DFT results

At the r²SCAN-D4/SMD//B3LYP-D4 level, the aqueous cleavage of the Si-O bond of Si(OH)-O at a corner of the cage Si4O6, whose other corners bear H (a cluster model of SiO2) by water (helped by H3PO4) (3 further explicit waters, etchant at 1 mol/L, associative path) (remark: this method missed its lab check) shows a ΔG of the reactant complex vs. separated reactants (25 °C) of 13.9 kJ mol⁻¹, a Gibbs energy of activation Δ‡G for TS1 measured from the isolated reactants (formation of the Si-O bond, 25 °C) of 45.4 kJ mol⁻¹, a Gibbs free energy of the intermediate (adduct) relative to the separated reactants at 25 °C of 39.8 kJ mol⁻¹, a ΔG(TS2, Si–O cleavage + 2 H transfers) vs. separated reactants at 25 °C of 53.0 kJ mol⁻¹ and a product-complex free energy at 25 °C, referenced to the free reactants of -46.6 kJ mol⁻¹.
At the PBE0-D3(BJ)/SMD//B3LYP-D4 level, the aqueous cleavage of the Ge-Ge bond of Ge(GeH3)(OH)2-GeH3 (a cluster model of germanium) by HF with HCl (3 further explicit waters, etchant at 1 mol/L, its parts already together, associative path) (remark: this method missed its lab check) shows a ΔG of the reactant complex vs. separated reactants (25 °C) of -2.2 kJ mol⁻¹.
At the LC-ωPBE-D3(BJ)/SMD//B3LYP-D4 level, the breaking of the Mo-O bond in a cluster model of MoO3, MoO2(OH)-OMoO2OH, on reaction with H3PO4 in the aqueous phase (4 further explicit waters, etchant at 1 mol/L, a path on which the metal first binds the new group) (remark: this method missed its lab check; includes the metal's uptake of water; the metal may hold too few waters; forms with a further bridge, which can be much lower, were left out) shows a ΔG of the reactant complex vs. separated reactants (25 °C) of -4.2 kJ mol⁻¹, a Gibbs energy of activation Δ‡G for TS1 measured from the isolated reactants (formation of the Mo-O bond, 25 °C) of 2.5 kJ mol⁻¹, a Gibbs energy change at 25 °C from the separated reactants to the first intermediate (bond uncleaved, metal bearing a new group other than water) of -24.9 kJ mol⁻¹, a Gibbs free energy of the second transition state (H transfer) relative to the separated reactants at 25 °C of 2.1 kJ mol⁻¹, a ΔG of the second intermediate vs. separated reactants (bond intact, new ligand other than H2O on the metal, 25 °C) of -6.6 kJ mol⁻¹ and a Gibbs energy ΔG of the Mo–O bond-breaking transition state TS3 at 25 °C referenced to infinitely separated reactants of 18.2 kJ mol⁻¹.
At the ωB97M-V/C-PCM//B3LYP-D4 level, breaking of the Si–N bond in the SiCN model compound Si(CH3)2(NH2)-NHSiH3 by HF combined with HCl under aqueous conditions (3 further explicit waters, etchant at 1 mol/L, its parts already together, associative path) (remark: this method missed its lab check) shows a ΔG of the reactant complex vs. separated reactants (25 °C) of -50.6 kJ mol⁻¹, a G_rel of the 1st TS (Si–F formation with 3-fold H transfer, 25 °C, separated reactants as reference) of -13.0 kJ mol⁻¹, a Gibbs free energy at 25 °C of adduct intermediate Int1 referenced to the infinitely separated reactants of -39.7 kJ mol⁻¹, a Gibbs free energy of the second intermediate (adduct) relative to the separated reactants at 25 °C of -76.3 kJ mol⁻¹ and a product-complex free energy at 25 °C, referenced to the free reactants of -103.7 kJ mol⁻¹.
At the ωB97M-V/C-PCM//B3LYP-D4 level, cleavage of the Ge-Ge linkage in Ge(OGeH3)2(GeH3)-GeH3, a cluster model of Ge beneath its native oxide, by aqueous HF2⁻ (3 further explicit waters, etchant at 1 mol/L, direct path with no adduct) (remark: this method missed its lab check) shows a ΔG of the reactant complex vs. separated reactants (25 °C) of 36.7 kJ mol⁻¹, a ΔG_INT1 vs. separate reactants (broken bond, new group on the central atom, 25 °C) of 113.6 kJ mol⁻¹, a ΔG‡ of TS2 (Ge–F bond making with H transfer, 25 °C) measured from the separated reactants of 114.3 kJ mol⁻¹, a second-intermediate free energy referenced to the free reactants (bond broken, entering group bonded to the centre, 25 °C) of 107.9 kJ mol⁻¹ and a product-complex free energy at 25 °C, referenced to the free reactants of -14.2 kJ mol⁻¹.
According to ωB97M-V/SMD//B3LYP-D4, the aqueous cleavage of the Si-N bond of Si(OPO(OH)2)(OH)2-NHSiH3 (a cluster model of nitride in phosphoric acid) by water (helped by NH3) (3 further explicit waters, etchant at 1 mol/L, associative path) (remark: this method missed its lab check) has a ΔG of the reactant complex vs. separated reactants (25 °C) of -56.1 kJ mol⁻¹, an activation free energy ΔG‡ from the isolated reactants to TS1 at 25 °C (H transfer with formation of the Si-O bond) of -3.0 kJ mol⁻¹, a Gibbs free energy of the intermediate (adduct) relative to the separated reactants at 25 °C of -47.0 kJ mol⁻¹, a ΔG_TS2 relative to the free reactants (Si-N breaking, T = 25 °C) of -44.2 kJ mol⁻¹ and a product-complex free energy at 25 °C, referenced to the free reactants of -81.1 kJ mol⁻¹.
At the LC-ωPBE-D3(BJ)/SMD//B3LYP-D4 level, Si–Ge oxidation by HO2⁻(aq) in SiGe modeled as the Si(GeH3)(SiH3)(OH)-GeH3 cluster (3 further explicit waters, etchant at 1 mol/L, multistep oxidation) (remark: this method missed its lab check) shows a ΔG of the reactant complex vs. separated reactants (25 °C) of -13.7 kJ mol⁻¹, a Gibbs energy of activation Δ‡G for TS1 measured from the isolated reactants (formation of the Si-O bond, 25 °C) of 25.6 kJ mol⁻¹, a Gibbs free energy of the intermediate (adduct) relative to the separated reactants at 25 °C of 13.6 kJ mol⁻¹, a Gibbs free energy of TS2 (Ge–O bond formation, Si–Ge and O–O bond cleavage, H transfer) relative to the separated reactants at 25 °C of 43.6 kJ mol⁻¹ and a product-complex free energy at 25 °C, referenced to the free reactants of -440.5 kJ mol⁻¹.
At the LC-ωPBE-D3(BJ)/SMD//B3LYP-D4 level, the aqueous cleavage of the Si-O bond of Si(OH)3-OPO(OH)2 (a cluster model of phosphosilicate glass) by OH⁻ with N(CH3)4⁺ (3 further explicit waters, etchant at 1 mol/L, its parts already together, associative path) (remark: this method missed its lab check) shows a ΔG of the reactant complex vs. separated reactants (25 °C) of -99.3 kJ mol⁻¹, an activation free energy ΔG‡ from the isolated reactants to TS1 at 25 °C (H transfer with formation of the Si-O bond) of -54.5 kJ mol⁻¹, a Gibbs free energy of the intermediate (adduct) relative to the separated reactants at 25 °C of -60.9 kJ mol⁻¹, a ΔG_TS2 relative to the free reactants (Si-O breaking, T = 25 °C) of -47.7 kJ mol⁻¹ and a product-complex free energy at 25 °C, referenced to the free reactants of -96.2 kJ mol⁻¹.
According to ωB97M-V/SMD//B3LYP-D4, the attack of HF2⁻, accompanied by NH4⁺, that cleaves the Si–N bond of Si(CH3)(OH)2-NHSiH3 (a molecular model of SiCN) in water (3 further explicit waters, etchant at 1 mol/L, its parts already together, associative path) (remark: this method missed its lab check) has a ΔG of the reactant complex vs. separated reactants (25 °C) of 31.4 kJ mol⁻¹, a Gibbs energy of activation Δ‡G for TS1 measured from the isolated reactants (formation of the Si-F bond, 25 °C) of 60.5 kJ mol⁻¹, a Gibbs free energy at 25 °C of adduct intermediate Int1 referenced to the infinitely separated reactants of 49.8 kJ mol⁻¹, a Gibbs free energy of the second transition state (H transfer) relative to the separated reactants at 25 °C of 61.2 kJ mol⁻¹, a Gibbs free energy of the second intermediate (adduct) relative to the separated reactants at 25 °C of 13.2 kJ mol⁻¹ and a product-complex free energy at 25 °C, referenced to the free reactants of -23.7 kJ mol⁻¹.
At the LC-ωPBE-D3(BJ)/SMD//B3LYP-D4 level, Si–O bond cleavage in SiH(OSiH3)2–OSiH3 (HSQ cluster model) by HF2⁻ in aqueous solution (3 further explicit waters, etchant at 1 mol/L, associative path) (remark: this method missed its lab check) shows a ΔG of the reactant complex vs. separated reactants (25 °C) of 44.2 kJ mol⁻¹, a Gibbs free energy at 25 °C of adduct intermediate Int1 referenced to the infinitely separated reactants of 46.3 kJ mol⁻¹, a TS2 free energy vs. free reactants (2 H transfers, 25 °C) of 55.4 kJ mol⁻¹, a Gibbs free energy of the second intermediate (adduct) relative to the separated reactants at 25 °C of 44.9 kJ mol⁻¹, a Gibbs free energy of the third intermediate (adduct) relative to the separated reactants at 25 °C of 50.0 kJ mol⁻¹ and a Gibbs energy ΔG of the Si–O bond-breaking transition state TS3 at 25 °C referenced to infinitely separated reactants of 54.1 kJ mol⁻¹.
At the r²SCAN-D4/SMD//B3LYP-D4 level, aqueous Cl2 oxidation of Si–H in Si(OSiH3)3-H, a native-oxide-on-silicon cluster model (3 further explicit waters, etchant at 1 mol/L, one-step oxidation) (remark: this method missed its lab check) shows a ΔG of the reactant complex vs. separated reactants (25 °C) of 36.3 kJ mol⁻¹, a Gibbs energy of the transition state relative to the separated reactants (Si-O forms, H-Cl forms, Si-H breaks, Cl-Cl breaks and H transfer, 25 °C) of 68.5 kJ/mol and a product-complex free energy at 25 °C, referenced to the free reactants of -301.9 kJ mol⁻¹.
At the r²SCAN-D4/SMD//B3LYP-D4 level, solution-phase oxidation of the Ge-Ge linkage of GeH(GeH3)(OH)-GeH3 (a molecular cluster representing germanium) by H2O2 together with NH3 in water (3 further explicit waters, etchant at 1 mol/L, its parts already together, one-step oxidation) (remark: this method missed its lab check) shows a ΔG of the reactant complex vs. separated reactants (25 °C) of 17.8 kJ mol⁻¹, a free-energy barrier relative to infinitely separated reactants, 2 Ge-O bonds form, Ge-Ge breaks, O-O breaks, H transfer, 25 °C of 68.7 kJ mol⁻¹ and a product-complex free energy at 25 °C, referenced to the free reactants of -342.9 kJ mol⁻¹.